Li6S2Se (I4/mmm), +0.75% biaxial strain in the (001) plane by PBEsol -> energy relative to the unstrained structure 0.492 meV atom⁻¹, average in-plane stress (σ_xx + σ_yy)/2 (tensile > 0) 0.656 GPa
ZnCaTe2 (P-31m) by TM -> cell volume per atom 28 Å³ per atom
KAcSe2 (R-3m), biaxial ε_∥ = -1%, (0001) plane by HSE06 -> calculated minimum direct band gap 3.532 eV
B2PAs (P-4m2), under an applied pressure of 4 GPa by LDA (remark: without LO-TO splitting) -> maximum zone-center phonon frequency (no LO-TO splitting) 788 cm⁻¹